Crystal, System, Method, ECN(Si), "d_mean(Si), bond length [angstrom]", ECN(Hf), "d_mean(Hf), bond length [angstrom]", ECN(Zr), "d_mean(Zr), bond length [angstrom]"
non-polar Pbcn phase of Hf0.5Zr0.5O2 with 3.12% of the cations replaced by Si and 3.12% by Ce, "zero external stress, random alloy modelled by one Hf15Zr15SiCeO64 SQS", r2SCAN+rVV10, 5.8, 1.838, 5.8, 2.081, 5.8, 2.095